{"formula": "amorphous mixed oxide of indium, gallium and zinc in the atomic proportions 4:1:1", "case": "O atom (neighbours In at 2.10 Å (which has 5 O), In at 2.12 Å (5 O), In at 2.12 Å (5 O), In at 2.52 Å (6 O); 2.74 Å from the defect) at an O vacancy (charge +2; the missing O was bonded to 3 In and 1 Zn; nearest metals In at 2.3 Å, In at 2.4 Å, In at 2.4 Å, Zn at 2.7 Å and Ga at 3.6 Å), 1 eV broadening, energy scale calibrated to ZnO's measured peak", "xc": "r2SCAN with a full core hole", "remark": "not checked against measurements; a learned potential made the glass; includes a lasting rearrangement of the glass", "O K-edge absorption cross section at the 1st of 4 peaks [Mb]": 0.94, "absolute height of the 2nd of 4 peaks in the oxygen K-edge absorption spectrum [Mb]": 0.55, "σ_peak (O K-edge XAS, peak 3 of 4) [Mb]": 0.62, "O K-edge XAS intensity at the top of peak 4 of 4 (as a cross section) [Mb]": 0.54}
{"formula": "an isolated pair of neutral Ar and K atoms", "case": "lowest electronic state found, relative to the separate atoms", "xc": "scalar-relativistic LDA", "remark": "not checked against measurements", "interaction energy at a separation of 0.45 Å [eV]": 1064.0, "interaction energy at a separation of 0.5 Å [eV]": 805.9, "interaction energy at a separation of 0.6 Å [eV]": 495.3, "interaction energy at a separation of 0.7 Å [eV]": 326.3, "interaction energy at a separation of 0.8 Å [eV]": 214.2, "interaction energy at a separation of 0.9 Å [eV]": 139.0}
{"formula": "clean Ru(0001) surface", "case": "band of the symmetric Ru-N stretch of NH bonded to N and two Ru (mixed with the skeletal bend at NH bonded to N and two Ru; skeletal bend at Ru bonded to N and 9 Ru; one mode per cell) at the reacting site after the step N2H4 → NHNH2* + H* (N2H4 dissociates at a bond to H), 1.0 nm² cell", "xc": "rev-vdW-DF2", "remark": "such values missed their lab check in r2SCAN+rVV10; the product may have lower forms", "harmonic wavenumber [cm⁻¹]": 495}
{"formula": "CoSi2(001)/Pca2_1-Hf0.5Zr0.5O2(001)/CoSi2(001) junction in short circuit with Si termination of both electrodes", "case": "6 cation planes thick, ordered alloy, fluorite-type CoSi2 strained to fit the film, abrupt single-domain model, polarization counted from cubic fluorite", "xc": "r2SCAN+rVV10", "remark": "not checked against measurements; the electrode is strained by up to 5.1%; the film is so thin that its interfaces distort its middle", "out-of-plane polarization at the film center normalized to the bulk value [%]": 100}
{"formula": "Be/Ti co-substituted wurtzite GaN with cation-site fractions of 16.7% Be and 16.7% Ti", "case": "stress-free, one quasi-random Ga32Be8Ti8N48 cell", "xc": "r²SCAN", "remark": "not checked against measurements", "a-axis lattice constant [Å]": 3.152, "cell parameter c [Å]": 5.068}
{"formula": "Al(CH3CH(CH2)CH3)2(N(CH3)2) adsorbed on Al/Sc-terminated Al3Sc(111)", "xc": "rev-vdW-DF2", "remark": "this method missed its lab check", "adsorption energy (negative values indicate binding) [eV]": -2.01, "formation energy (reference phases: Al(s), CH4(g), NH3(g), H2(g)) [eV]": 4.72}
{"formula": "bare cubic TaN(100), distorted", "case": "O atom (bonded to Mo, and to Ta of the surface; one of 2 alike) of intact adsorbed MoO2Cl2, coverage 0.65 per nm²", "xc": "r2SCAN ΔSCF on r2SCAN+rVV10 geometries", "remark": "its lab check passed, but had no case like this; the thin slab distorts; the surface is metastable, as it has a lower form; the slab is probably too thin, so it may be 0.4 eV off", "binding energy E_b of the oxygen 1s level with respect to the Fermi energy after calibration to one experimental line [eV]": 530.12}
{"formula": "amorphous mixed oxide of indium, gallium and zinc in the atomic proportions 5:1:3", "case": "O atom (bonded to 2 In and 1 Zn at 1.90 to 2.08 Å), defect-free, quenched sample 3", "xc": "r²SCAN", "remark": "such values missed their lab check; a learned potential made the glass", "¹⁷O quadrupolar coupling constant C_Q [MHz]": 3.41, "η_Q": 0.84}
{"formula": "rutile TiO2 with 1 Zr for Ti in 8 formula units", "case": "(110) film at -2% biaxial strain, space group Imm2, the ideal rutile cell's axes a ≤ b, single domain at 0 K and fixed strain", "xc": "LDA", "remark": "the same calculation in r2SCAN+rVV10 missed its lab check; for one orientation of the dopants; the field probably drives it into or near another form; the cell is polar, so this may be a frozen ferroelectric's response; undoped rutile TiO2 comes out much too soft", "cross-plane relative permittivity ε_r from the D–E chord between ±1 MV/cm": 190, "out-of-plane ΔP at 1 MV/cm (stiffer polarity) [μC cm⁻²]": 13.11, "energy density ∫E dP on charging to 1 MV/cm in the stiffer of the two out-of-plane directions [J/cm³]": 7.53}
{"formula": "SiH3Cl* dissociation to SiH3* + Cl* on the CoSi(100) surface exposing both Co and Si", "xc": "rev-vdW-DF2", "remark": "not checked against measurements", "surface reaction energy ΔE, each adsorbate in its own cell [eV]": -0.06}
{"formula": "gas-phase reaction Si(NHEt)(OMe)3 → Si(OMe)3 + NHEt", "xc": "a collision-limit estimate on ωB97M(2)//PBE0-D3(BJ)", "remark": "not checked against measurements", "log10(k∞,max/s⁻¹) at 200 °C": -30.9, "log10(k∞,max/s⁻¹) at 300 °C": -22.0, "log10(k∞,max/s⁻¹) at 400 °C": -15.8}
{"formula": "glassy Nb2O5", "case": "one Ar atom, at one cell's lowest site, centred 2.89 Å from the nearest atom of the undisturbed glass, closest contact Ar to O 2.95 Å", "xc": "r2SCAN on r2SCAN+rVV10 geometries", "remark": "not checked against measurements; a learned potential made the glass", "incorporation energy E_inc (free-gas reference, negative means bound) [eV]": 0.07}